Calculated properties

formula & case & theory & remark & γ_DW [mJ/m²] \\
\hline
180° DW on (010) in o-HfO2 (Pca21) & tetragonal pattern unchanged across the wall, polar layers lined up, nonpolar axes a and b strained by +3% and 0%, respectively & LDA on r2SCAN+rVV10 geometries & not checked against measurements & 394.9 \\